Compound & System & Functional & Remark & ¹⁷O quadrupole coupling constant (C_Q) [MHz] \\
\hline
low-density a-InGaZnO$_{4}$ model with ρ = 5.53 g·cm⁻³ & O atom (bonded to 2 In, 1 Ga and 1 Zn at 1.98 to 2.29 Å), quenched sample no. 1, free of defects & r2SCAN with semicore states & such values missed their lab check; a learned potential made the glass & -2.48 \\